Calculated properties

Compound	Symmetry	Case	Method	Remark	Result
PtAl	Pnma	-	r²SCAN	doubtful: it relaxed to a cell whose proportions differ from the given one's by over 8%	electronic density of states near the Fermi level (within about 0.4 eV) 0.318 states/eV per atom; highest Γ-point phonon frequency of the simulation cell 324.7 cm^-1
BaSr5Mg2Ag4	I4/mmm	-	LDA+U	-	electronic density of states near the Fermi level (within about 0.4 eV) 0.777 states/eV per atom
Cu2VTe2S2	Cmm2	-	rev-vdW-DF2	-	electronic density of states near the Fermi level (within about 0.4 eV) 0.492 states/eV per atom; highest Γ-point phonon frequency of the simulation cell 471.6 cm^-1; mixing enthalpy with respect to P-42m Cu2VS4 and P-42m Cu2VTe4 -26.77 meV/atom
HfSnPt3Se10	P3m1	1.5 GPa	DFT-LDA	-	electronic density of states near the Fermi level (within about 0.4 eV) 0.217 states/eV per atom
Sc3SiN	P4/mbm	-	HSE	-	electronic density of states near the Fermi level (within about 0.4 eV) 0.604 states/eV per atom
MoFe2ScN	P4/mmm	-	optB88-vdW	-	electronic density of states near the Fermi level (within about 0.4 eV) 0.914 states/eV per atom; maximum atom-resolved spin moment 1.709 Bohr magnetons
IrO2	P42/mnm	-	HSE	-	electronic density of states near the Fermi level (within about 0.4 eV) 0.353 states/eV per atom
Fe9SnSi2	Immm	-	r²SCAN	-	electronic density of states near the Fermi level (within about 0.4 eV) 0.676 states/eV per atom; spin polarization near E_F -45.14 %; maximum atom-resolved spin moment 2.749 Bohr magnetons
GdCoSi3	Fmm2	-	v2-sregTM	-	electronic density of states near the Fermi level (within about 0.4 eV) 0.323 states/eV per atom; spin polarization near E_F -3.57 %; maximum atom-resolved spin moment 6.781 Bohr magnetons
RuSi	Pnma	-	HSE	-	electronic density of states near the Fermi level (within about 0.4 eV) 0.445 states/eV per atom
Hf2ZrTi3N6	C2/m	+1.6% uniaxial deformation along [100]	MS1	-	electronic density of states near the Fermi level (within about 0.4 eV) 0.382 states/eV per atom; total energy per atom referenced to zero strain 3.084 meV/atom; uniaxial stress σ (positive in tension) 5.919 GPa
Nb4VCrC2N4	Cm	+3% (100) biaxial strain, out-of-plane dimension fixed	optB88-vdW	-	electronic density of states near the Fermi level (within about 0.4 eV) 0.433 states/eV per atom